When the F-Si pair (F_O–Si_Zr) in monoclinic zirconium dioxide (ground-state configuration in each charge state) is calculated with DD-r²SCAN (remark: not checked against measurements), the relaxation volume in charge state -1 with the Fermi level at the valence band maximum is 10.2 Å3, the relaxation volume (charge state -1, electron reservoir at the CBM) is 9.9 Å3, the gradient of formation energy against tensile biaxial strain, (001) plane, charge -1, p-type limit (E_F at VBM) is -94 meV/% and the strain sensitivity of the charged-state formation energy at the VBM, q = -1, uniaxial tensile stress along [100], signed per unit tensile strain is -119 meV/%.
We ran r²SCAN on interstitial B (Bᵢ) diffusion in tetragonal tungsten disilicide (I4/mmm) (highest-energy transition state of 3D migration, B with 2 Si and 2 W neighbors, host Si off-site) (remark: rough, from a coarse k-mesh) and found that its defect relaxation volume is 12.9 Å3.
When substitutional Cl (Cl_Ni) in the off-centre configuration in orthorhombic nickel monosilicide (Pnma) is calculated with r²SCAN (remark: a host atom left its site as it relaxed), the point-defect relaxation volume from a 192-site supercell calculation is 17.2 Å3, the d_min(defect–Ni) is 2.16 Å, the Cl defect-atom offset from the site center, Δr is 0.73 Å and the Bader charge of the Cl defect atom is -0.88 e.
We ran HSE06 on the O-H pair (O_N–Hᵢ) in wurtzite gallium nitride (P6₃mc) (ground-state configuration in each charge state) (remark: not checked against measurements) and found that its defect relaxation volume for q = 0 is 3.8 Å3, its slope of the defect formation energy versus biaxial strain in the (001) plane (tensile positive) for charge state 0 is -46 meV/%, its strain derivative of the defect formation energy for uniaxial stress along [100] (tensile strain positive), charge state 0, minimum over defect orientations is -24 meV/% and its strain sensitivity of the defect formation energy under [100] uniaxial tensile stress, signed maximum over orientations (q = 0) is 1 meV/%.
When the Na-vacancy pair (Na_Mg–Vac_O) in cubic magnesium oxide (Fm3̄m) (ground-state configuration in each charge state) is calculated with DD-r²SCAN (remark: not checked against measurements), the defect relaxation volume for q = 0 is 5.8 Å3.
When the F-O pair (F_C–Oᵢ) in 4H-silicon carbide (ground-state configuration in each charge state) is calculated with r²SCAN (remark: not checked against measurements), the relaxation volume in charge state +1 with the Fermi level at the valence band maximum is 9.7 Å3, the relaxation volume (charge state +1, electron reservoir at the CBM) is 10.1 Å3, the gradient of formation energy against tensile biaxial strain, (001) plane, charge +1, p-type limit (E_F at VBM) is -270 meV/%, the lowest slope of formation energy vs. tensile strain among defect orientations, uniaxial stress along [100], charge +1, Fermi level at the valence band maximum is -157 meV/% and the max. dE_f/dε over orientations (uniaxial stress ∥ [100], tensile ε > 0, q = +1, E_F = E_VBM) is -9 meV/%.
We ran HSE06 on Si on Hf's site next to interstitial Cu in monoclinic HfO2 (P21/c) (in its lowest form at each charge) (remark: not checked against measurements) and found that its relaxation volume in charge state +2 with the Fermi level at the valence band maximum is 0.0 Å3 and its relaxation volume (charge state +2, electron reservoir at the CBM) is 0.2 Å3.
We ran r²SCAN on Sn at a substitutional site (Sn_W) in cubic tungsten (Im3̄m) and found that its point-defect relaxation volume from a 216-site supercell calculation is 3.6 Å3, its d_min(defect–W) is 2.81 Å and its Bader charge of the Sn defect atom is -0.03 e.
We ran r²SCAN on the Ga-vacancy pair (Ga_Ti–Vac_Ti) in C54 titanium disilicide (ground-state configuration along the migration path) (remark: not checked against measurements) and found that its defect relaxation volume is -0.2 Å3.
When Be on Si's site in α-quartz SiO2 (P3221) (in its lowest form at each charge) is calculated with DD-r²SCAN (remark: the spin is unsure; depends on the cell's size; not checked against measurements), the defect relaxation volume for q = 0 is 9.6 Å3, the slope of the defect formation energy versus biaxial strain in the (001) plane (tensile positive) for charge state 0 is -91 meV/%, the strain derivative of the defect formation energy for uniaxial stress along [100] (tensile strain positive), charge state 0, minimum over defect orientations is -67 meV/% and the strain sensitivity of the defect formation energy under [100] uniaxial tensile stress, signed maximum over orientations (q = 0) is 11 meV/%.
When Ni at a substitutional site (Ni_Cu) in cubic copper (Fm3̄m) is calculated with r²SCAN, the point-defect relaxation volume from a 216-site supercell calculation is -1.4 Å3, the d_min(defect–Cu) is 2.52 Å and the Bader charge of the Ni defect atom is -0.08 e.
We ran r²SCAN on Co at a substitutional site (Co_Ag) in cubic silver (Fm3̄m) and found that its point-defect relaxation volume from a 216-site supercell calculation is -4.6 Å3, its d_min(defect–Ag) is 2.86 Å, its Bader charge of the Co defect atom is 0.32 e and its on-site magnetic moment of the Co point defect, component along the net moment of the supercell is 2.02 μB.